indium adatom on rhodium (111)
functional: transition-state theory on RPBE with PBEsol's prefactor
remark: the same calculation in r2SCAN+rVV10 missed its lab check on barriers; only a scale, as the barrier is under 3 kT
rate constant k_hop(25 °C) per path, easiest direction: 1.7e+11 s⁻¹
rate constant k_hop(100 °C) per path, easiest direction: 2.5e+11 s⁻¹
rate constant k_hop(250 °C) per path, easiest direction: 4e+11 s⁻¹
rate constant k_hop(400 °C) per path, easiest direction: 5.2e+11 s⁻¹

bare TiN(100) facet, reaction AlMe2Cl → AlMeCl* + Me* (dissociative adsorption), A = 1.16 nm² per surface cell
functional: r2SCAN+rVV10
remark: its electronic state is in doubt
Bader charge of the reacting Ti atom at the transition state: 1.95 e
Bader charge of the reacting Al atom at the transition state: 2.38 e
Bader charge of the reacting C atom at the transition state: -0.41 e

amorphous Ga-Zn oxide (Ga:Zn = 2:1), O atom (bonded to 2 Ga and 1 Zn; 3.86 Å from the defect) at interstitial H (charge -1; as a hydroxyl; nearest metals Ga at 2.3 Å, Zn at 2.4 Å, Ga at 2.5 Å, Ga at 2.5 Å and Zn at 2.7 Å)
functional: DFT (r2SCAN)
remark: not checked against measurements; a learned potential made the glass; metals trap two of the electrons; includes a lasting rearrangement of the glass; without the cell's charged background, about 0.2 eV higher per unit of positive charge; with the core hole its sign may differ
ΔE_B(O 1s, initial state) with respect to the pristine-film O average: 0.05 eV
initial-state O 1s core-level binding energy shift relative to the same atom in the defect-free structure: 0.20 eV

first saddle point for oxidation of the Si-Si bond of SiF3-SiH2F, a cluster model of silicon, by the HO2⁻ anion in water, 3 further explicit waters, etchant at 1 mol/L, multistep oxidation; at this point: Si-O forms and 2 H transfers
functional: B3LYP-D4/C-PCM
r(Si–Si_leaving): 2.320 angstrom
imaginary frequency (absolute value): 128 cm^-1
forming Si–O bond distance: 2.234 angstrom
∠(incoming group···central atom–leaving group): 74 deg

amorphous HfO2 with a surface OH density of 6.7 nm⁻², reaction O-H* + Si2Cl6 → O-Si(SiCl3)Cl2* + HCl (first ligand exchange; SiCl3 = trichlorosilyl), in-plane supercell area of 1.19 nm²
functional: r2SCAN+rVV10
remark: one patch of a glass that a learned potential made; other bonds change too; the saddle covers only part of the step; charges from the smooth valence density
Bader charge on the reacting O atom in the transition state: -1.48 e
Bader charge on the reacting H atom in the transition state: 0.68 e
Bader charge on the reacting Si atom in the transition state: 2.17 e
Bader charge on the reacting Cl atom in the transition state: -0.72 e

CCCHC(CF2)O on Al/Cu-terminated θ-CuAl2(101)
functional: rev-vdW-DF2
adsorbate net charge from Bader charge analysis: -3.50 e
ΔWF on adsorption, 1.41 nm² per adsorbate: 0.02 eV
highest adsorbate normal-mode frequency (harmonic approximation): 3028 cm^-1

SiH3N(CH3)2/NbSi2(10-12) (Si termination, CH3O precoverage 3.9 nm⁻²), in-plane cell area 1.53 nm²
functional: RPBE//rev-vdW-DF2
remark: the same calculation in rev-vdW-DF2 missed its lab check on clean surfaces; an adsorbed state may be short-lived; it may split as it lands
change in adsorption energy relative to the clean surface (positive = weaker binding): 0.54 eV

monoclinic Ga2O3, point defect Mn_Ga, octahedral Ga site, neutral charge state with 4 unpaired electrons, defect concentration 1×10²⁰ cm⁻³
functional: PBEsol (partly with r2SCAN force constants) + T-matrix and Boltzmann transport
remark: the same calculation in r2SCAN missed its lab check; leaves out scattering by the defect's spin or reorientation; the longest shear waves are probably too slow
mean phonon-defect scattering rate τ⁻¹ at a frequency of 1 THz: 0.29 ns⁻¹

Sb substituting for Si at the metastable form of the coincidence interface of tetragonal MoSi2(110) with O-terminated α-quartz SiO2(0001), 1.59 nm² of interface per solute atom, surface cell ratio 9:7, relative rotation 19°, residual SiO2 strain 4.4% / 4%
functional: DFT (r2SCAN)
remark: not checked against measurements; an idealized interface, with no sites tried inside the SiO2; the partner has distorted; the clean interface may be only metastable; the host has moments that may be an artifact; the solute relaxes over 1 Å off that site
E_seg at the most stable segregation site, relative to a substitutional site in bulk MoSi2 (negative if bound): -1.87 eV

wurtzite ZnO (space group P63mc), Li on Zn's site next to a vacancy of O, charge 0, spin 1/2, about Cs symmetry, nucleus: O with 4 Zn at 1.95 to 1.99 Å, 1.95 Å from the atom with the most spin, mean of 2 alike
functional: r2SCAN on HSE06 geometries
remark: this charge is never the stable one
eQV_zz/h at the ¹⁷O nucleus: -0.88 MHz
integrated spin magnetization in the atom's Voronoi volume: 0.025 electrons

otherwise H-covered Si(111), reaction Si3H8(g) → SiH(SiH3)2* + H* (dissociative adsorption) at two neighbouring top atoms (bare Si and bare Si), 1.15 nm² cell
functional: HSE06-D3(BJ)//r2SCAN+rVV10
remark: r2SCAN+rVV10 missed its lab check on barriers; a lower path may exist
activation energy with respect to the adsorbed reactant: 0.14 eV
transition state energy with respect to the isolated reactants: -0.49 eV
ΔE‡_rev: 2.48 eV
overall activation energy, largest rise from any state to a later one: 0.14 eV

amorphous In-Ga-Zn oxide (In:Ga:Zn = 2:3:1), In atom (neighbours O at 2.04, 2.12, 2.12, 2.19 and 2.19 Å; nearest metal Ga at 3.17 Å; 1.83 Å from the defect) at an O vacancy (charge +2; the missing O was bonded to 2 In and 2 Zn; nearest metals In at 1.8 Å, Zn at 2.0 Å, Zn at 2.3 Å, In at 3.0 Å and Ga at 3.3 Å)
functional: DFT (r2SCAN)
remark: such values missed their lab check, which had only other elements; a learned potential made the glass
¹¹⁵In nuclear quadrupole coupling constant (C_Q): 270 MHz
η_Q: 0.68